Calculated properties

Crystal; Space group; Functional; V/N [A^3/atom]
Al7Cd; Fm-3m, #225; BLYP; 18.9